| Formula | Symmetry | Method | E$_{form}$ [eV per atom] | expt. |
|---|---|---|---|---|
| Sc$_2$AsTe | P6$_3$/mmc, #194 | DFT (PBEsol) | -1.41 | - |
| La$_3$CuO$_6$ | P2/m, #10 | r²SCAN+U | -3.03 | - |
| Li$_3$NbO$_4$ | I-42m, #121 | r²SCAN+U | -2.65 | - |
| Ti$_3$Co$_2$Cu$_2$Sb$_4$ | R-3m, #166 | r2SCAN meta-GGA | -0.39 | - |
| ScMoC$_2$ | P6$_3$/mmc, #194 | r2SCAN meta-GGA | -0.46 | - |
| InMoS$_2$ | P-3m1, #164 | r²SCAN+rVV10 | -0.71 | - |
| ordered K$_{0.5}$Na$_{1.5}$MgSiS$_4$ | P222, #16 | r²SCAN+rVV10 | -1.30 | - |
| antiperovskite Rb$_3$AuO | Pm-3m, #221 | r2SCAN meta-GGA | -0.75 | - |
| Cu3Ti2Ta2O12 | Pn-3 | r²SCANh | -2.46 | - |
| WZ AlAs | - | HSE06 hybrid DFT | -0.61 | AlAs (F-43m): formation enthalpy = -27.8 kcal/mol (298 K) |
| half-Heusler ScRhTe | - | r²SCANh | -1.31 | - |
| Pt$_4$AsS$_7$ | P2/m, #10 | r2SCAN meta-GGA | -0.44 | - |
| AuTaO$_4$ | C2/c, #15 | r²SCAN+rVV10 | -1.83 | - |
| ordered Hf$_{0.5}$Ti$_{0.5}$N | P6$_3$/mmc, #194 | r2SCAN meta-GGA | -1.88 | - |
| ordered CuTe$_{0.25}$S$_{0.75}$ | I-42m, #121 | r²SCAN+rVV10 | -0.22 | - |
| 4H-GaN | P63mc | r2SCAN meta-GGA | -0.65 | - |